{"formula": "rhombohedral sulfur", "sg": "R-3", "case": "under biaxial strain of -2.25% in the (11-20) plane", "xc": "evGW@r²SCAN", "calculated E_gap [eV]": 4.5, "experiment": "unstrained S (orthorhombic, Fddd): band gap = 2.6 eV"}
{"formula": "tetragonal CuBaSeF", "sg": "P4/nmm", "case": "fixed BaCuTeF cell", "xc": "PBEsol", "remark": "doubtful", "mean clamped-ion dielectric constant": 6.484, "isotropically averaged refractive index n(λ → ∞)": 2.546}
{"formula": "tetragonal RuIrScB2", "sg": "I-4m2", "xc": "HSE06", "elastic constant C33 [GPa]": 94.99, "elastic constant C44 [GPa]": 67.66, "isotropic Poisson ratio (VRH)": 0.235, "polycrystalline longitudinal sound velocity [km s⁻¹]": 4.937, "transverse elastic wave velocity in the polycrystal [km s⁻¹]": 2.906, "θ_D from elastic constants [K]": 416.9}
{"formula": "monoclinic AgLa4O7", "sg": "C2/m", "xc": "r2SCAN", "unit cell dimension a [Å]": 13.35, "lattice constant b [Å]": 4.167, "c-axis length [Å]": 9.377, "theoretical density [g/cc]": 6.819, "average distance from each atom to its closest neighbor [Å]": 2.270, "conventional unit cell angle β [degrees]": 133.6}